Computed values

* L10 titanium aluminide: optB88-vdW lowest optical phonon at the zone centre (negative if imaginary) 259.0 cm⁻¹
* CdPb4S5 in I4: DFT (LDA) calculated band gap 0.76 eV
* Be4S2Se3Zn in Imm2: DFT-PBEsol (remark: without LO-TO splitting) highest zone-center phonon 606 cm-1
* Au4BiSb3Sr4 in P-43m: DFT-PBEsol (remark: without LO-TO splitting) highest zone-center phonon 153 cm-1